{"formula": "Rb₂VF₄", "sg": "I4/mmm, #139", "case": "+1% biaxial strain in the (001) plane", "xc": "r²SCAN", "magnetic moment [μB/atom]": 0.0}
{"formula": "ScSbS₂", "sg": "C2/c, #15", "xc": "GGA-PBEsol", "formation energy per atom [eV/atom]": -1.2}
{"formula": "CoPtCu10", "sg": "C2/m", "case": "at 1.5 GPa", "xc": "r²SCAN", "magnetic moment [μB/atom]": 0.1}
{"formula": "Nb₄C₂SeSTe₂", "sg": "Cm, #8", "case": "+0.5% biaxial strain in the (100) plane", "xc": "r2SCAN+D3(BJ)", "remark": "without LO-TO splitting", "highest Γ-point phonon frequency [1/cm]": 588}
{"formula": "Ga₃AlPAs₃", "sg": "R3m, #160", "case": "at 4 GPa", "xc": "GFN1-xTB (tight binding)", "lowest zone-centre optic mode frequency (negative when imaginary) [1/cm]": 36.19}
{"formula": "MgLuAu₂Zn₂", "sg": "P-3m1, #164", "case": "on the lattice of MgLaAu2Zn2", "xc": "r²SCAN", "ρ0 × λ (∥ c) [10⁻¹⁶ Ω m²]": 13.58}
{"formula": "W₂Mo₂Ge₃Si₅", "sg": "P4mm, #99", "xc": "r²SCAN", "a-axis length [Å]": 4.597, "c [Å]": 7.952, "ρ_calc [g/cm^3]": 9.071, "mean nearest-neighbour distance [Å]": 2.607}
{"formula": "CuAgAl₂C₂O₂Cl₈", "sg": "P1, #1", "xc": "MACE-MPA-0+D3(BJ) (machine-learned potential)", "formation energy per atom [eV/atom]": -1.2}